Simulation summary

Crystal & Space group & System & Functional & Remark & Result \\
\hline
Li2FeSiO4 & Pmn21 & Cr substituting for Fe, 1 in 4 & r²SCAN & - & lattice parameter a 6.333 Å; length of lattice vector b 5.295 Å; unit-cell edge length c 4.857 Å; mean distance between the dopant and its 4 nearest neighbours 2.065 Å; ΔV_atom/V_atom -0.234 % \\
Pt3Cu & P4/mmm & (110) surface, 9.7 Å film & r2SCAN+SOC & doubtful: it includes the strain energy of another functional's geometry & γ_surf 2.1 J/m² \\
Hf3Zr5O4 & Imm2 & - & PBEsol & - & mean atomic volume 15 Å³ per atom \\
SrLaAgS2Te & Cmcm & neutral point defect Te_S, 36-atom cell, μ_i = μ_i(pure element) & PBEsol+D3(BJ) & doubtful: it includes the strain energy of another functional's geometry & E_form 0.9 eV \\
Ti4Co7Ge6 & Im-3m & point defect Re_Ti, site fraction 1/8 & HSE06 & - & substitution energy 2.8 eV \\
(101)-oriented MgScNi surface & P4/mmm & thickness t = 9.1 Å & HSEsol & - & computed energy band gap 0.0 eV \\
(11-20)-oriented ordered Mg0.5Cd0.5Se0.75Te0.25 surface & R3m & thickness t = 6.5 Å & HSE06 & - & γ_surf 0.4 J/m² \\
InSb5Te9 & Cm & Br substituting for Te (site 4 of 9), 11.1% Br & HSE06+D3(BJ) & - & computed gap between the highest occupied and lowest unoccupied levels 0.000 eV \\